- hexagonal WRe3C2 in P-6m2, hexagonal: the RPA on formation and cohesion (on r2SCAN's orbitals) random-phase-approximation (RPA) formation energy -0.11 eV/atom, RPA cohesive energy 7.81 eV/atom
- tetragonal BaBe2N2 in I4/mcm, tetragonal: the RPA on formation and cohesion (on r2SCAN's orbitals) random-phase-approximation (RPA) formation energy -1.13 eV/atom, RPA cohesive energy 4.67 eV/atom
- tetragonal Ti5Fe3C in P4/mmm, tetragonal: the RPA on formation and cohesion (on r2SCAN's orbitals) (remark: from hcp Ti and ferromagnetic bcc Fe) random-phase-approximation (RPA) formation energy -0.43 eV/atom
- Li2C2 in Immm: the RPA on formation and cohesion (on r2SCAN's orbitals) random-phase-approximation (RPA) formation energy -0.17 eV/atom, RPA cohesive energy 4.43 eV/atom; vs experiment: formation enthalpy -59.5 kJ/mol (orthorhombic, 298.15 K)
- rhombohedral NbVC2 in R-3m, rhombohedral: the RPA on formation and cohesion (on r2SCAN's orbitals) random-phase-approximation (RPA) formation energy -0.55 eV/atom
- rhombohedral Mg3TeO6 in R-3, rhombohedral: the RPA on formation and cohesion (on r2SCAN's orbitals) random-phase-approximation (RPA) formation energy -2.42 eV/atom, RPA cohesive energy 4.52 eV/atom
- monoclinic Pd7In5 in P2/m, monoclinic: the RPA on formation and cohesion (on r2SCAN's orbitals) (remark: from fcc In) random-phase-approximation (RPA) formation energy -0.60 eV/atom
- dolomite CaMg(CO3)2: the RPA on formation and cohesion (on r2SCAN's orbitals) random-phase-approximation (RPA) formation energy -2.35 eV/atom, RPA cohesive energy 5.53 eV/atom; vs experiment: formation enthalpy -2314.2 kJ/mol (dolomite, 298 K)
- Os3CuAl6 in P4/mmm: the RPA on formation and cohesion (on r2SCAN's orbitals) random-phase-approximation (RPA) formation energy -0.48 eV/atom, RPA cohesive energy 5.35 eV/atom
- monoclinic Zr8C4N3 in C2/m, monoclinic: the RPA on formation and cohesion (on r2SCAN's orbitals) (remark: from hcp Zr) random-phase-approximation (RPA) formation energy -1.34 eV/atom
- Al(AsF6)F2 in C2/m: the RPA on formation and cohesion (on r2SCAN's orbitals) (remark: from grey As) random-phase-approximation (RPA) formation energy -2.81 eV/atom
- orthorhombic MoCrC2 in Pmm2, orthorhombic: the RPA on formation and cohesion (on r2SCAN's orbitals) random-phase-approximation (RPA) formation energy -0.04 eV/atom, RPA cohesive energy 6.08 eV/atom
- cubic CoTe2 in Pa-3, cubic: the RPA on formation and cohesion (on r2SCAN's orbitals) (remark: from ferromagnetic hcp Co) random-phase-approximation (RPA) formation energy -0.18 eV/atom; vs experiment: CoTe2 (Pnnm): formation enthalpy -19.5 kcal/mol (measured at 603-723 K, corrected to 298 K with estimated heat capacity change, emf cell)
- cubic Li2O in Fm-3m, cubic: the RPA on formation and cohesion (on r2SCAN's orbitals) random-phase-approximation (RPA) formation energy -2.05 eV/atom, RPA cohesive energy 3.82 eV/atom; vs experiment: formation enthalpy -598.73 kJ/mol (antifluorite, 298 K), cohesive energy 279.7 kcal/mol (experimental atomization energy per formula unit)
- KMoO2 in R-3m: the RPA on formation and cohesion (on r2SCAN's orbitals) (remark: from bcc Mo and O2 molecules) random-phase-approximation (RPA) formation energy -1.63 eV/atom
- monoclinic B4C in Cm, monoclinic: the RPA on formation and cohesion (on r2SCAN's orbitals) random-phase-approximation (RPA) formation energy -0.14 eV/atom, RPA cohesive energy 6.04 eV/atom; vs experiment: B4C (R-3m): formation enthalpy -71.13 kJ/mol, or -0.1474 eV/atom (298 K); B4C (rhombohedral, R-3m): cohesive energy 6.36 eV per atom (atomization energy from thermochemical data at 298 K)
- tetragonal Mn4N3 in I4/mmm, tetragonal: the RPA on formation and cohesion (on r2SCAN's orbitals) (remark: from α-Mn) random-phase-approximation (RPA) formation energy -0.39 eV/atom
- trigonal Ca3Zn2S5 in P3m1, trigonal: the RPA on formation and cohesion (on r2SCAN's orbitals) random-phase-approximation (RPA) formation energy -1.76 eV/atom, RPA cohesive energy 3.81 eV/atom
- monoclinic CuS2 in C2/m, monoclinic: the RPA on formation and cohesion (on r2SCAN's orbitals) random-phase-approximation (RPA) formation energy -0.14 eV/atom, RPA cohesive energy 3.05 eV/atom
- B6As in Pmna: the RPA on formation and cohesion (on r2SCAN's orbitals) (remark: from grey As) random-phase-approximation (RPA) formation energy -0.04 eV/atom
- orthorhombic MgB4 in Pnma, orthorhombic: the RPA on formation and cohesion (on r2SCAN's orbitals) random-phase-approximation (RPA) formation energy -0.16 eV/atom, RPA cohesive energy 4.91 eV/atom; vs experiment: formation enthalpy -25.1 kcal/mol, or -0.218 eV/atom (298 K, high-temperature equilibrium)
- rhombohedral Sr2Sn2Te in R-3m, rhombohedral: the RPA on formation and cohesion (on r2SCAN's orbitals) (remark: from white Sn) random-phase-approximation (RPA) formation energy -1.16 eV/atom
- monoclinic Y2PtGe in P2_1/m, monoclinic: the RPA on formation and cohesion (on r2SCAN's orbitals) random-phase-approximation (RPA) formation energy -1.17 eV/atom, RPA cohesive energy 5.67 eV/atom
- rhombohedral Na2BaMgI6 in R3, rhombohedral: the RPA on formation and cohesion (on r2SCAN's orbitals) random-phase-approximation (RPA) formation energy -1.57 eV/atom, RPA cohesive energy 2.79 eV/atom
- orthorhombic YPt in Cmcm, orthorhombic: the RPA on formation and cohesion (on r2SCAN's orbitals) random-phase-approximation (RPA) formation energy -1.30 eV/atom, RPA cohesive energy 6.23 eV/atom; vs experiment: YPt (phase not stated): formation enthalpy -208 kJ/mol (298 K, high temperature calorimetry)
- orthorhombic Sr2Sn in Pnma, orthorhombic: the RPA on formation and cohesion (on r2SCAN's orbitals) (remark: from white Sn) random-phase-approximation (RPA) formation energy -0.74 eV/atom
- monoclinic GeMoO4 in P2/c, monoclinic: the RPA on formation and cohesion (on r2SCAN's orbitals) random-phase-approximation (RPA) formation energy -1.86 eV/atom, RPA cohesive energy 5.20 eV/atom
- monoclinic LaCCl in C2/m, monoclinic: the RPA on formation and cohesion (on r2SCAN's orbitals) random-phase-approximation (RPA) formation energy -1.40 eV/atom
- monoclinic Ba2LaTaO6 in C2/m, monoclinic: the RPA on formation and cohesion (on r2SCAN's orbitals) random-phase-approximation (RPA) formation energy -3.35 eV/atom
- rhombohedral BaCeO3: the RPA on formation and cohesion (on r2SCAN's orbitals) random-phase-approximation (RPA) formation energy -3.40 eV/atom; vs experiment: BaCeO3 (perovskite, Pnma): formation enthalpy -1688.6 kJ/mol, or -3.5002 eV/atom (powder, 298 K, solution calorimetry)
- NbO-type WN: the RPA on formation and cohesion (on r2SCAN's orbitals) random-phase-approximation (RPA) formation energy -0.35 eV/atom, RPA cohesive energy 6.95 eV/atom; vs experiment: WN (phase not stated): formation enthalpy -24 kJ/mol
- tetragonal Nb5Sn3 in I4/mcm, tetragonal: the RPA on formation and cohesion (on r2SCAN's orbitals) (remark: from white Sn) random-phase-approximation (RPA) formation energy -0.28 eV/atom